formula; symmetry; system; theory; remark; net moment [μB/atom]
CFe3Mg; Pm-3m; -; PBEsol+SOC; -; 0.8
Fe5B2; Cmmm; (100) surface, 5.8 Å film; DFT-r2SCAN; -; 1.9
Cu4NiRh; P4/mmm; (110)-oriented surface, 3.6 Å thick layer; DFT-PBEsol; -; 0.1
MgMnZn4Se6; P-6; -; DFT-r2SCAN; -; 0.4
La2PuB6C3; R-3m; -; PBEsol+SOC; not the ground state; 0.4
CmPd3; -; thin (111)-oriented layer, ~7 Å thick, outermost Cm replaced by Zr; DFT-PBEsol; -; 0.6
LaMnO6Sb; P312; -; DFT-HSE06; -; 0.3
Fe3Pt4Ti2; C2/m; (001)-oriented surface, 23.0 Å thick layer; HISS; -; 1.1
AlCrMnTi; F-43m; (110)-oriented surface, 8.4 Å thick layer; DFT-r2SCAN; doubtful; 1.2
CsI3V; P63/mmc; -; DFT-PBEsol; not the ground state; 0.6
CoNa2O4Sr; I-4; (100)-oriented surface, 14.2 Å thick layer; DFT-r2SCAN; -; 0.4
B8Co4Fe3Pd; P1; -; DFT-PBEsol; -; 0.1
CrF6Tl2; P-3m1; (11-20)-oriented surface, 8.7 Å thick layer; WC; -; 0.2
MnSbTi; Pnma; (010)-oriented surface, 7.6 Å thick layer; r²SCAN+rVV10; doubtful; 0.7
Ca2CuFeO3S; P4/nmm; (100) surface, 7.5 Å film; HISS; -; 0.6
Mn2GeI6; P-31m; sheet, 2 layers; LDA (VWN); not the ground state; 1.1
O6RuSnSr2; C2/m; -; DFT-HSE06; -; 0.2
Pd2Ti3; P4/mmm; (110)-oriented surface, 4.0 Å thick layer; DFT-PBEsol; -; 0.2
AsPU; P4/nmm; (100)-oriented surface, 7.6 Å thick layer; PBEsol+SOC; doubtful; 0.2
CIn2NV4; P-3m1; (10-10)-oriented surface, 12.9 Å thick layer; DFT-PBEsol; -; 0.1
MgAgAs-type ErNiSb; -; -; DFT-PBEsol; -; 1.0
CoPt2Rh6; C2/m; (100)-oriented surface, 16.2 Å thick layer; DFT-r2SCAN; -; 0.7
B2Gd; -; thin (11-20)-oriented layer, thickness ≈ 8 Å, Hf substituted for the outermost Gd; DFT-PBEsol; -; 1.4
Br6CuRu; C2/m; nanosheet, 2 monolayers; HSE06+D3(BJ); -; 0.4